Simulation summary

- Lu2AsTe [R3m]: SevenNet-0 (machine-learned potential) E_form -1.34 eV atom⁻¹
- magnesium platinum silicide (MgPt2Si2) [C2/m]: PET-OMAD-S (machine-learned potential) E_form -0.72 eV atom⁻¹
- La4N2O3 [C2/m]: MACE-MPA-0 (machine-learned potential) E_form -2.54 eV atom⁻¹
- Ca-Pt-Zn-Al compound CaPtZnAl2 [I4mm]: vdW-DF-C09 E_form -0.64 eV atom⁻¹
- Pd-Ag compound PdAg [P-6m2]: BEEF-vdW E_form -0.06 eV atom⁻¹
- Sc4SiO8 [C2/m]: r2SCAN meta-GGA E_form -3.49 eV atom⁻¹
- Ta-Cu-Au compound Ta4CuAu2 [Cmmm]: HSE06 hybrid DFT E_form 0.05 eV atom⁻¹
- Nb-Ir compound NbIr2 [I4/mmm]: RPA@r2SCAN E_form -0.19 eV atom⁻¹